First-principles data

GeSiO₄ (space group C222₁), neutral Si vacancy, 24-atom cell, from the pure elements / PBE+D3(BJ) (remark: doubtful: it includes the strain energy of another functional's geometry) / energy of formation: 14.09 eV
In₂GaAl₃N₆ (space group Cm), O atom occupying a N lattice site (next to 3 Al and 1 In), 1 in 18 / r2SCAN+D4 (remark: doubtful: it includes the strain energy of another functional's geometry) / substitution energy: -1.18 eV
NbW₃S₈ (space group Pmm2), neutral S vacancy (site 2 of 4), 24-atom cell / revPBE / electronic density of states near the Fermi level (within about 0.4 eV): 0.194 states/eV per atom
MoSeTe (space group R3m), 2D sheet, 1 layer / r²SCAN / conduction-band effective mass: 0.57 m0
CdZnIn4O8 (space group F-43m), neutral O interstitial, 28-atom cell / PBEsol / max. displacement of host atoms: 0.720 Å
Al₃AsSb₂ (space group Cm), neutral Al antisite on the As site, 30-atom cell / PBEsol / average outward breathing displacement of the defect's nearest neighbours: 0.064 Å / max. displacement of host atoms: 0.125 Å
Ga₄Al₂P₅N (space group C2) / r²SCAN / theoretical largest energy gap near the Fermi level: 1.322 eV / theoretical ε(lowest unoccupied) − ε(highest occupied): 1.322 eV
Sn₃GeS₅Se₃, 2D sheet / rSCAN (remark: doubtful: it includes the strain energy of another functional's geometry) / mixing energy relative to isostructural Sn₄S₅Se₃ and Ge₄S₅Se₃ sheets: 10.89 meV per atom